Calculations on an O atom (neighbours Zn at 1.91 Å (which has 5 O), Zn at 1.96 Å (4 O), In at 2.06 Å (5 O); 2.45 Å from the defect) at interstitial H (charge 0; as H on metal; nearest metals Zn at 1.7 Å, Zn at 2.0 Å, Zn at 3.0 Å, Zn at 3.2 Å and In at 3.3 Å) in amorphous indium gallium zinc oxide with an atomic ratio of In:Ga:Zn = 1:1:4 with HSE06 on r2SCAN geometries (remark: a learned potential made the glass; the structure isn't a minimum in HSE06; this form is never the stable one in HSE06) yield a one-third of the trace of the ¹⁷O hyperfine tensor of -33.3 MHz, a ¹⁷O HFC tensor principal value of least magnitude of -20.6 MHz, an intermediate-magnitude principal value of the ¹⁷O hyperfine tensor of -20.9 MHz and a principal value of A(¹⁷O) with the largest magnitude of -58.5 MHz. Calculations on a Zn atom (neighbours O at 1.87, 1.91 and 1.97 Å; nearest metal Ga at 3.05 Å; 2.57 Å from the defect) at an O vacancy (charge +1; the missing O was bonded to 2 Ga and 1 Zn; nearest metals Ga at 1.9 Å, Zn at 2.6 Å, Ga at 2.9 Å, Zn at 3.1 Å and Zn at 3.2 Å) in amorphous indium gallium zinc oxide with an atomic ratio of In:Ga:Zn = 1:1:2 with DFT (r2SCAN) (remark: not checked against measurements; a learned potential made the glass; the isotropic part lacks core polarization; this form is never the stable one in HSE06) yield an isotropic ⁶⁷Zn hyperfine coupling constant of 16.7 MHz, a ⁶⁷Zn HFC tensor principal value of least magnitude of 13.7 MHz, a ⁶⁷Zn hyperfine principal value (intermediate in magnitude) of 15.3 MHz and a largest-magnitude principal component of the zinc-67 hyperfine interaction of 21.1 MHz. Calculations on the dissociation of adsorbed HCOOH into adsorbed COOH and H on Cu(111) with r2SCAN+rVV10//rev-vdW-DF2 (remark: the same calculation in rev-vdW-DF2 missed its lab check) yield an activation barrier relative to the adsorbed reactant of 1.05 eV and an ETS − E(gas-phase reactant) of 0.43 eV. Calculations on an Al atom (in C5H13AlO; bonded to O and 2 C, and to Si of the surface) of reacted AlMe2(OiPr) (inserted into a surface Si-Si bond) on (2×1)-reconstructed Si(100) surface with each dimer atom capped by one H (coverage 0.85 per nm²) with PBEsol ΔSCF on r2SCAN+rVV10 geometries (remark: its lab check passed, but had no case like this; its calibration, in a metal, may not carry over; other products may be lower) yield an EB(Al 2p3/2) (adsorbate-free surface E_vac = 0, calibrated to one experimental line) of 77.34 eV.